At the DFT-PBEsol level, polar orthorhombic (Pca21) Hf₀.₅Zr₀.₅O₂ with Be on 3.12% of the cation sites and compensating vacancies on 1.56% of the O sites (Zr₁₆Hf₁₅BeO₆₃ SQS (one configuration), (001) film strained biaxially by -2%, collective polarization reversal with role reversal of polar and spacer layers) (remark: not checked against measurements) shows a ΔE_sw (switching barrier) of 52.8 meV per formula unit, an end-point energy difference of the switching path (final minus initial) at fixed dopant arrangement of 13.5 meV per formula unit and a P_s = ΔP/2 along the c axis of 53.5 μC/cm². At the DFT (r2SCAN) level, wurtzite GaN with In on 16.7% of the cation sites ((0001) film at 0% biaxial strain, one quasi-random Ga40In8N48 cell, uniform polarization reversal through the layered hexagonal structure) (remark: not checked against measurements) shows a ΔE_sw (switching barrier) of 542.1 meV per formula unit, an end-point energy difference of the switching path (final minus initial) at fixed dopant arrangement of 0.1 meV per formula unit and a P_s = ΔP/2 along the c axis of 128.1 μC/cm². According to DFT (r2SCAN), polar orthorhombic (Pca21) HfO2 with Lu on 6.25% of the cation sites and compensating vacancies on 1.56% of the O sites ((111) film at 0% biaxial strain, one quasi-random Hf30Lu2O63 cell, uniform polarization reversal through the tetragonal structure) (remark: not checked against measurements) has a ΔE_sw (switching barrier) of 68.4 meV per formula unit, an end-point energy difference of the switching path (final minus initial) at fixed dopant arrangement of 11.3 meV per formula unit and a P_s = ΔP/2 along the c axis of 48.0 μC/cm². According to DFT-PBEsol, polar orthorhombic (Pca21) ZrO2 with Y on 3.12% of the cation sites and Cl on 1.56% of the anion sites (stress-free, one quasi-random Zr31YO63Cl cell, uniform polarization reversal with the polar and spacer layers swapping roles) (remark: not checked against measurements; another path to the same state is lower) has a ΔE_sw (switching barrier) of 96.6 meV per formula unit. At the r2SCAN+rVV10 level, (Li, Hf)-codoped w-AlN with Li on 2.08% and Hf on 4.17% of cation sites (zero external stress, single Al₄₅Hf₂LiN₄₈ SQS cell, lowest-lying free (unconstrained) switching path found, 48-f.u. cell) (remark: not checked against measurements) shows a ΔE_sw (switching barrier) of 80.5 meV per formula unit. At the r2SCAN+rVV10 level, (Sr, Ti)-codoped w-AlN with Sr on 12.5% and Ti on 12.5% of cation sites (stress-free, one Al₃₆Sr₆Ti₆N₄₈ SQS, homogeneous ferroelectric reversal along the path through the layered-hexagonal nonpolar reference) (remark: not checked against measurements) shows a ΔE_sw (switching barrier) of 216.4 meV per formula unit, an end-point energy difference of the switching path (final minus initial) at fixed dopant arrangement of -5.2 meV per formula unit and a P_s = ΔP/2 along the c axis of 123.0 μC/cm². At the r2SCAN+rVV10 level, polar orthorhombic (Pca21) ZrO2 with Lu on 6.25% of the cation sites and compensating vacancies on 1.56% of the O sites ((001) film at +2% biaxial strain, one quasi-random Zr30Lu2O63 cell, uniform polarization reversal with the polar and spacer layers swapping roles) (remark: not checked against measurements; the path passes a structure below both polar states) shows a ΔE_sw (switching barrier) of 19.0 meV per formula unit. According to DFT-PBEsol, ferroelectric orthorhombic (Pca2_1) Hf₀.₅Zr₀.₅O₂ with 1.56% uncompensated oxygen vacancies (per O site) (Hf₁₆Zr₁₆O₆₃ SQS (one configuration), (001) film strained biaxially by 0%, collective polarization reversal with role reversal of polar and spacer layers) (remark: not checked against measurements) has a ΔE_sw (switching barrier) of 61.4 meV per formula unit, an end-point energy difference of the switching path (final minus initial) at fixed dopant arrangement of 7.8 meV per formula unit and a P_s = ΔP/2 along the c axis of 54.8 μC/cm².